1. tetragonal Cs₂HfClBr₅ (space group I4mm): r2SCAN theoretical density 4.521 g/cm^3, ⟨dNN⟩ 2.849 Å, a 7.705 Å, c 10.88 Å, mean distance between the hafnium site and the 6 closest atoms 2.585 Å
2. tetragonal LuCo₂Ga₂ (space group I4/mmm): r2SCAN theoretical density 9.334 g/cm^3, ⟨dNN⟩ 2.463 Å, a 3.996 Å, c 9.632 Å, mean distance between the lutetium site and the 16 closest atoms 3.111 Å
3. monoclinic K₃Rb₃H₄Br₂ (space group C2): HSE06 theoretical density 2.407 g/cm^3, ⟨dNN⟩ 2.970 Å, a 7.729 Å, cell length b 13.29 Å, c 7.725 Å, conventional unit-cell parameter β 110.9 deg
4. orthorhombic Co₅Ni₃Mn₂ (space group Amm2): PBEsol theoretical density 9.423 g/cm^3, ⟨dNN⟩ 2.416 Å, a 3.943 Å, cell length b 2.431 Å, c 21.34 Å, mean distance between the manganese site and the 12 closest atoms 2.433 Å
5. monoclinic BaGd₂S₃ (space group C2/m): PBEsol theoretical density 6.352 g/cm^3, ⟨dNN⟩ 2.834 Å, a 6.976 Å, cell length b 4.015 Å, c 10.23 Å, conventional unit-cell parameter β 90.06 deg
6. MgHg2Zn2Te5 (space group C2): HSE06 theoretical density 6.122 g/cm^3, ⟨dNN⟩ 2.746 Å
7. rhombohedral ScInGaAlSe₆ (space group R3): PBEsol theoretical density 5.125 g/cm^3, ⟨dNN⟩ 2.478 Å, a 6.622 Å, c 18.69 Å, average Se-site bond length (first coordination sphere) 2.730 Å
8. CrSeO6 (space group P4/mmm): r2SCAN theoretical density 4.102 g/cm^3, ⟨dNN⟩ 1.782 Å, a 3.581 Å, c 7.163 Å, mean distance between the selenium site and the 6 closest atoms 1.783 Å
9. tetragonal Ru₂CuAl₃ (space group P4/mmm): r2SCAN theoretical density 7.269 g/cm^3, ⟨dNN⟩ 2.546 Å, a 3.037 Å, c 8.586 Å, mean distance between the ruthenium site and the 8 closest atoms 2.565 Å
10. Ba3P2O2Te6 (space group P-3m1): r2SCAN theoretical density 4.644 g/cm^3, ⟨dNN⟩ 2.262 Å, a 7.974 Å, c 8.256 Å, average Te-site bond length (first coordination sphere) 2.460 Å
11. orthorhombic Ag₅Si (space group Amm2): r2SCAN theoretical density 9.283 g/cm^3, ⟨dNN⟩ 2.853 Å, a 4.669 Å, cell length b 2.888 Å, c 15.06 Å, mean distance between the silver site and the 12 closest atoms 2.885 Å
12. monoclinic ZrTaSnSe₆ (space group Cm): r2SCAN+rVV10 theoretical density 6.377 g/cm^3, ⟨dNN⟩ 2.631 Å, a 19.81 Å, cell length b 3.690 Å, c 6.159 Å, conventional unit-cell parameter β 90.56 deg
13. rhombohedral HgSnSTe (space group R3m): r2SCAN theoretical density 7.565 g/cm^3, ⟨dNN⟩ 2.935 Å, a 4.251 Å, c 40.31 Å, mean distance between the mercury site and the 6 closest atoms 3.006 Å
14. tetragonal Pd₃Co₃Ni (space group I4mm): PBEsol theoretical density 10.68 g/cm^3, ⟨dNN⟩ 2.493 Å, a 2.625 Å, c 25.02 Å, average Pd-site bond length (first coordination sphere) 2.759 Å
15. NiLi2Mn2O6 (space group R3): PBEsol theoretical density 4.547 g/cm^3, ⟨dNN⟩ 1.934 Å, a 4.883 Å, c 14.77 Å, mean distance between the lithium site and the 11 closest atoms 2.402 Å
16. tetragonal LiSbO₂ (space group P4/nmm): HSE06+D3 theoretical density 5.144 g/cm^3, ⟨dNN⟩ 2.011 Å, a 3.302 Å, c 9.513 Å, average Sb-site bond length (first coordination sphere) 1.913 Å
17. tetragonal Sb₂AlP₂As (space group I4/mmm): PBEsol theoretical density 5.522 g/cm^3, ⟨dNN⟩ 2.668 Å, a 3.868 Å, c 16.38 Å, mean distance between the antimony site and the 6 closest atoms 2.759 Å
18. hexagonal LaCeCu₂Ge₂ (space group P6̄m2): PBEsol theoretical density 7.464 g/cm^3, ⟨dNN⟩ 2.674 Å, a 4.256 Å, c 15.64 Å, mean distance between the germanium site and the 3 closest atoms 2.457 Å
19. tetragonal Fe₆CoPt₂Ru (space group P4mm): PBEsol theoretical density 12.08 g/cm^3, ⟨dNN⟩ 2.510 Å, a 2.706 Å, c 16.63 Å, mean distance between the ruthenium site and the 13 closest atoms 2.642 Å
20. hexagonal LaAgSb (space group P6₃/mmc): r2SCAN theoretical density 7.451 g/cm^3, ⟨dNN⟩ 2.974 Å, a 4.716 Å, c 17.05 Å, mean distance between the silver site and the 7 closest atoms 2.987 Å
21. orthorhombic WCuAl (space group Imma): r2SCAN theoretical density 11.38 g/cm^3, ⟨dNN⟩ 2.533 Å, a 4.774 Å, cell length b 4.960 Å, c 6.763 Å, mean distance between the tungsten site and the 16 closest atoms 2.869 Å
22. tetragonal Ca₂Ag₄Zn₃Ga (space group P4̄m2): r2SCAN theoretical density 6.384 g/cm^3, ⟨dNN⟩ 2.717 Å, a 4.174 Å, c 11.61 Å, average Ag-site bond length (first coordination sphere) 2.635 Å
23. LuAg2 (space group P6/mmm): r2SCAN theoretical density 10.37 g/cm^3, ⟨dNN⟩ 2.857 Å, a 4.681 Å, c 3.297 Å, mean distance between the silver site and the 3 closest atoms 2.703 Å
24. PtNi2Ge (space group I-4m2): r2SCAN theoretical density 12.78 g/cm^3, ⟨dNN⟩ 2.588 Å, a 3.741 Å, c 7.153 Å, mean distance between the germanium site and the 12 closest atoms 2.607 Å
25. tetragonal PtFe₂CoNi (space group P4mm): PBEsol theoretical density 11.91 g/cm^3, ⟨dNN⟩ 2.464 Å, a 2.711 Å, c 16.10 Å, mean distance between the platinum site and the 12 closest atoms 2.718 Å
26. Hf4NbWSe6Te6 (space group P1): rVV10 theoretical density 7.486 g/cm^3, ⟨dNN⟩ 2.682 Å, a 7.561 Å, cell length b 7.573 Å, c 10.02 Å, mean distance between the tungsten site and the 6 closest atoms 2.749 Å
27. triclinic K₃NaAg₂SbBi (space group P1): HSE06 theoretical density 4.224 g/cm^3, ⟨dNN⟩ 3.120 Å, a 8.332 Å, cell length b 9.098 Å, c 9.149 Å
28. Hf2IrSi2 (space group C2/m): r2SCAN theoretical density 12.27 g/cm^3, ⟨dNN⟩ 2.516 Å, a 10.02 Å, cell length b 3.964 Å, c 9.391 Å, conventional unit-cell parameter β 118.6 deg
29. Cu2ZnGeSe4 (space group Ama2): r2SCAN theoretical density 5.534 g/cm^3, ⟨dNN⟩ 2.401 Å, a 7.928 Å, cell length b 7.917 Å, c 11.11 Å [experimental value: Cu2ZnGeSe4 (tetragonal stannite, I-42m): density = 5.5 g/cm³ (observed)]
30. KYO2 (space group R-3m): PBEsol theoretical density 4.219 g/cm^3, ⟨dNN⟩ 2.411 Å, a 3.437 Å, c 18.46 Å, mean distance between the yttrium site and the 6 closest atoms 2.292 Å [experimental value: a = 3.47, c = 18.6 Å (α-NaFeO2 type)]
31. tetragonal UPd₂Pb₂ (space group I4/mmm): PBEsol theoretical density 12.68 g/cm^3, ⟨dNN⟩ 2.816 Å, a 4.396 Å, c 11.73 Å, mean distance between the lead site and the 5 closest atoms 2.702 Å
32. hexagonal uranium monoantimonide (space group P6₃/mmc), wurtzite-type initial configuration: PBEsol theoretical density 8.265 g/cm^3, ⟨dNN⟩ 3.018 Å, a 5.227 Å, c 6.110 Å, shortest interatomic distance involving U 3.018 Å [experimental value: USb (NaCl type, Fm-3m): density = 9.98 g/cm³]